DFT results

Task: estimate the VASP (PBEsol) result for lithium-doped ZnTe containing 5 mol% MgTe, with a dopant concentration of 10^18 cm⁻³, after growth in 10^−1 bar of hydrogen at 500 °C and anion share 0.4 followed by annealing at 450 °C.
Answer: log10 of the hole concentration in cm⁻³ 17.84, compensating charge density (log10 of the value in cm⁻³) 15.76 and supersaturation expressed as a chemical potential difference -0.322 eV